When CH2NH adsorbed on Ir(111) is calculated with RPBE//rev-vdW-DF2 (remark: the same calculation in rev-vdW-DF2 missed its lab check on binding energies), the Gibbs free energy change on adsorption (harmonic) at 200 °C and 10 Pa is 0.40 eV, the Gibbs free energy change on adsorption (harmonic) at 300 °C and 10 Pa is 0.68 eV and the Gibbs free energy change on adsorption (harmonic) at 400 °C and 10 Pa is 0.95 eV.
We ran LAK + defect scattering theory on boron displaced off-center from the nickel lattice site in orthorhombic Ni2Si (dinickel silicide) (Pnma) (Ni 4c site with nearest-neighbor Si at 2.29 Å) (remark: not checked against measurements; a host atom left its site as it relaxed; another form has nearly the same energy) and found that its direction-averaged residual resistivity per atomic percent in the dilute limit is 30.2 μΩ cm per at.%.
When Sb-doped SnO2 (P42/mnm, 4.17% of Sn sites substituted, 1.1×10²¹ cm⁻³) (periodic charge-neutral doping, pristine r2SCAN lattice constants, SOC not included) is calculated with TASK on r2SCAN geometries (remark: the same calculation in HSE06 missed its lab check), the absorption-edge blueshift of the pristine host in the rigid-band approximation (RBA) at equivalent electron doping is 1.405 eV, the optical effective mass of the undoped host in the rigid-band approximation at the same electron concentration is 0.414 m_e and the unscreened plasma energy of the undoped host in the rigid-band approximation at the same electron concentration is 1.96 eV.
We ran ωB97X-D3(BJ) on gaseous ZrCl3(NHtBu)⁺ (doublet, cation of: (tert-butylamido)trichlorozirconium) and found that its vibrational zero-point energy is 3.845 eV.
When a freestanding (100)-oriented monoclinic ZrO2 (P21/c) thin film with a thickness of 6 cation layers (surface loading of 2 HF for every 28 Å² of each face) is calculated with HSE06 on r2SCAN+rVV10 geometries (remark: this method missed its lab check; sensitive to the arrangement of H; the k-mesh can miss a band edge), the E_vac − E_VBM(bulk) averaged over both surfaces is 8.75 eV.
When the reaction Ti(N(CH3)2)4* → Ti(CH3NCH2)(N(CH3)2)3* + H* on Si-terminated TiSi(210) (axes b < c < a) is calculated with rev-vdW-DF2, the breaking C-H bond distance at the TS is 1.72 Å, the ν‡ (magnitude of the imaginary frequency, fixed slab) is 774 cm⁻¹, the q_Bader(ads) at the TS is -0.49 e and the change in forward activation energy on including zero-point energy is -0.16 eV.
We ran r2SCAN+rVV10//rev-vdW-DF2 on the reaction CH3C(CH)CH2* → CH3C(CH)CH* + H* on Al/Ni-terminated NiAl(110) (remark: not checked against measurements) and found that its energy of reaction with all species adsorbed separately is -0.08 eV.
When the tetragonal P42/nmc phase of HfO2 with 50% Zr on cation sites, the dopants filling neighbouring cation planes one after another, planes normal to the polar phase's b axis (supercell of Hf16Zr16O64, σij = 0 for all components) is calculated with HSE06 on r2SCAN+rVV10 geometries (remark: the same calculation in r2SCAN+rVV10 missed its lab check), the relative energy with respect to the ferroelectric Pca2_1 phase is 54.3 meV per formula unit.
When F_C in diamond (carbon) (charge 0, spin 3/2, about C3v symmetry, nucleus: C with 4 C at 1.54 to 1.55 Å, 2.52 Å from the atom with the most spin, mean of 3 alike) is calculated with DD-PBE0 on HSE06 geometries (remark: a state with opposed spins is lower; not HSE06's ground state), the carbon-13 contact hyperfine coupling is 7.48 MHz, the dipolar ¹³C hyperfine coupling constant T (A∥ = a_iso + 2T) is -0.48 MHz and the Voronoi spin population of the atom is 0.021 electrons.
When an In atom (bonded to 6 O; 2.44 Å from the defect) at an O vacancy (charge +2; the missing O was bonded to 2 In and 1 Ga; nearest metals In at 2.0 Å, In at 2.4 Å, Ga at 2.6 Å, Ga at 3.0 Å and Ga at 3.4 Å) in a-InGaZnO (In:Ga:Zn = 3:2:1) is calculated with HSE06 on r2SCAN geometries (remark: such values missed their lab check, which had only other elements; a learned potential made the glass), the indium-115 quadrupolar coupling C_Q is -163 MHz.
When the reaction Ru(chd)(CO)3 → C9H7O3Ru* + H* (by C-H scission; Ru(chd)(CO)3 = tricarbonyl(1,3-cyclohexadiene)ruthenium) on bare (0001) face of ruthenium (surface cell area 1.01 nm², p = 10 Pa) is calculated with transition-state theory on optB88-vdW//r2SCAN+rVV10 (remark: r2SCAN+rVV10 missed its lab check on sticking probabilities; a lower path may exist; assumes that the H is carried off; with estimated vibrations), the base-10 logarithm of the per-site net rate in s⁻¹ at 150 °C, assuming no competing reactions is 0.0, the base-10 logarithm of the per-site net rate in s⁻¹ at 250 °C, assuming no competing reactions is 2.4, the base-10 logarithm of the per-site net rate in s⁻¹ at 350 °C, assuming no competing reactions is 3.8 and the base-10 logarithm of the per-site net rate in s⁻¹ at 450 °C, assuming no competing reactions is 4.1.
When single W atom on freestanding pristine monolayer 1T-HfS2 is calculated with RPBE on r2SCAN+rVV10 geometries (remark: not checked against measurements), the permeation barrier across the sheet, referenced to the landing site is 2.26 eV.